[ωB97X-D3(BJ)] gaseous MoCpH(CO)2⁻, doublet, anion of: dicarbonyl(cyclopentadienyl)hydridomolybdenum: smallest C–Mo–H valence angle = 90 °, largest ∠C–Mo–H = 95 °, angle between the Mo–Cp centroid vector and the Mo–H bond = 120 °